amorphous In-Ga-Zn oxide (In:Ga:Zn = 3:2:1), Zn atom (bonded to 4 O; 3.93 Å from the defect) at interstitial H (charge +1; as a hydroxyl; nearest metals Ga at 2.3 Å, Zn at 2.5 Å, Ga at 2.7 Å, In at 2.7 Å and Ga at 3.0 Å) | r²SCAN (remark: not checked against measurements; a learned potential made the glass; without the cell's charged background, about 0.2 eV higher per unit of positive charge; with the core hole its sign may differ) | initial-state Zn 1s binding-energy shift (relative to its element's mean in the defect-free film): 0.34 eV | initial-state Zn 1s binding-energy shift (relative to the same atom without the defect): 0.12 eV
InGaZnO<sub>4</sub> (amorphous, low density, 4.75 g/cm³), Zn atom (bonded to 4 O; 2.67 Å from the defect) at an O vacancy (charge +2; the missing O was bonded to 1 In, 1 Ga and 2 Zn; nearest metals Zn at 1.9 Å, Ga at 2.2 Å, In at 2.6 Å, Zn at 2.7 Å and Zn at 3.0 Å) | r²SCAN (remark: not checked against measurements; a learned potential made the glass; includes a lasting rearrangement of the glass; without the cell's charged background, about 0.2 eV higher per unit of positive charge; with the core hole its sign may differ) | initial-state Zn 1s binding-energy shift (relative to its element's mean in the defect-free film): 0.60 eV | initial-state Zn 1s binding-energy shift (relative to the same atom without the defect): 0.33 eV
amorphous InGaZnO_x (In/Ga/Zn molar ratio 2/1/3), Zn atom (bonded to 4 O; 3.77 Å from the defect) at an O vacancy with one H 3.7 Å away (charge +1; as H on metal; the missing O was bonded to 3 In and 2 Zn; the metals nearest to the vacant site are Zn at 2.2 Å, In at 2.2 Å, In at 2.3 Å, In at 2.5 Å and Zn at 2.5 Å) | r²SCAN (remark: not checked against measurements; a learned potential made the glass; without the cell's charged background, about 0.2 eV higher per unit of positive charge; with the core hole its sign may differ) | initial-state Zn 1s binding-energy shift (relative to its element's mean in the defect-free film): 0.01 eV | initial-state Zn 1s binding-energy shift (relative to the same atom without the defect): 0.11 eV
gallium zinc oxide (amorphous, 5 Ga per 1 Zn), Zn atom (bonded to 4 O; 3.50 Å from the defect) at interstitial H (charge -1; as a hydroxyl; nearest metals Ga at 2.3 Å, Ga at 2.3 Å, Zn at 3.0 Å, Ga at 3.0 Å and Ga at 3.1 Å) | r²SCAN (remark: not checked against measurements; a learned potential made the glass; the structure isn't a minimum in HSE06; metals trap two of the electrons; without the cell's charged background, about 0.2 eV higher per unit of positive charge; with the core hole its sign may differ) | initial-state Zn 1s binding-energy shift (relative to its element's mean in the defect-free film): 0.46 eV | initial-state Zn 1s binding-energy shift (relative to the same atom without the defect): 0.03 eV
amorphous In-Ga-Zn oxide (In:Ga:Zn = 1:3:2), Zn atom (bonded to 4 O; 3.82 Å from the defect) at an O vacancy (charge 0; the missing O was bonded to 2 Ga and 2 Zn; nearest metals Zn at 1.5 Å, Ga at 1.5 Å, Zn at 2.3 Å, Ga at 2.3 Å and Ga at 3.5 Å) | r²SCAN (remark: not checked against measurements; a learned potential made the glass; with the core hole its sign may differ) | initial-state Zn 1s binding-energy shift (relative to its element's mean in the defect-free film): 0.13 eV | initial-state Zn 1s binding-energy shift (relative to the same atom without the defect): 0.32 eV
gallium zinc oxide (amorphous, 1 Ga per 1 Zn), Zn atom (bonded to 4 O; 3.15 Å from the defect) at an O vacancy holding one H (charge +1; as H on metal; the missing O was bonded to 2 Ga and 2 Zn; nearest metals Ga at 1.8 Å, Ga at 2.1 Å, Zn at 2.4 Å, Zn at 2.4 Å and Zn at 3.5 Å) | r²SCAN (remark: not checked against measurements; a learned potential made the glass; without the cell's charged background, about 0.2 eV higher per unit of positive charge; with the core hole its sign may differ) | initial-state Zn 1s binding-energy shift (relative to its element's mean in the defect-free film): -0.32 eV | initial-state Zn 1s binding-energy shift (relative to the same atom without the defect): 0.01 eV
gallium zinc oxide (amorphous, 2 Ga per 1 Zn), Zn atom (bonded to 4 O; to 5 O without the defect; 2.12 Å from the defect) at an O vacancy (charge 0; the missing O was bonded to 2 Ga and 1 Zn; nearest metals Ga at 1.4 Å, Ga at 1.5 Å, Zn at 2.1 Å, Zn at 3.1 Å and Ga at 3.1 Å) | r²SCAN (remark: not checked against measurements; a learned potential made the glass; with the core hole its sign may differ) | initial-state Zn 1s binding-energy shift (relative to its element's mean in the defect-free film): 0.60 eV | initial-state Zn 1s binding-energy shift (relative to the same atom without the defect): 0.41 eV
gallium zinc oxide (amorphous, 1 Ga per 2 Zn), Zn atom (bonded to 3 O and 1 H; to 4 O without the defect; 1.91 Å from the defect) at an O vacancy holding one H (charge +1; as H on metal; the missing O was bonded to 2 Ga and 1 Zn; nearest metals Ga at 2.1 Å, Zn at 2.3 Å, Ga at 2.4 Å, Ga at 3.0 Å and Zn at 3.2 Å) | r²SCAN (remark: not checked against measurements; a learned potential made the glass; includes a lasting rearrangement of the glass; without the cell's charged background, about 0.2 eV higher per unit of positive charge; with the core hole its sign may differ) | initial-state Zn 1s binding-energy shift (relative to its element's mean in the defect-free film): 0.71 eV | initial-state Zn 1s binding-energy shift (relative to the same atom without the defect): 0.51 eV
indium zinc oxide (amorphous, 1 In per 3 Zn), Zn atom (bonded to 4 O; 3.94 Å from the defect) at an O vacancy (charge +2; the missing O was bonded to 1 In and 3 Zn; nearest metals Zn at 2.4 Å, In at 2.4 Å, Zn at 2.5 Å, Zn at 2.7 Å and Zn at 2.9 Å) | r²SCAN (remark: not checked against measurements; a learned potential made the glass; without the cell's charged background, about 0.2 eV higher per unit of positive charge; with the core hole its sign may differ) | initial-state Zn 1s binding-energy shift (relative to its element's mean in the defect-free film): 0.71 eV | initial-state Zn 1s binding-energy shift (relative to the same atom without the defect): 0.18 eV
amorphous Ga-Zn oxide (Ga:Zn = 1:5), Zn atom (bonded to 4 O; 3.87 Å from the defect) at an O vacancy (charge 0; the missing O was bonded to 1 Ga and 3 Zn; nearest metals Zn at 1.4 Å, Zn at 1.8 Å, Zn at 1.9 Å, Ga at 3.0 Å and Zn at 3.4 Å) | r²SCAN (remark: not checked against measurements; a learned potential made the glass; includes a lasting rearrangement of the glass; with the core hole its sign may differ) | initial-state Zn 1s binding-energy shift (relative to its element's mean in the defect-free film): -0.59 eV | initial-state Zn 1s binding-energy shift (relative to the same atom without the defect): 0.03 eV
amorphous In-Zn oxide (In:Zn = 5:1), Zn atom (neighbours O at 1.93, 1.99, 2.01 and 2.05 Å; nearest metal In at 3.07 Å), defect-free, quenched sample 7 | r²SCAN (remark: not checked against measurements; a learned potential made the glass) | initial-state Zn 1s binding-energy shift (relative to its element's mean in the defect-free film): 0.19 eV
amorphous InGaZnO_x (In/Ga/Zn molar ratio 3/1/2), Zn atom (bonded to 4 O; 3.95 Å from the defect) at interstitial H (charge -1; as H on metal; nearest metals In at 1.9 Å, In at 2.0 Å, Zn at 2.3 Å, Zn at 2.8 Å and In at 3.2 Å) | r²SCAN (remark: not checked against measurements; a learned potential made the glass; usually not the lowest form at this charge; without the cell's charged background, about 0.2 eV higher per unit of positive charge; with the core hole its sign may differ) | initial-state Zn 1s binding-energy shift (relative to its element's mean in the defect-free film): -0.28 eV | initial-state Zn 1s binding-energy shift (relative to the same atom without the defect): -0.01 eV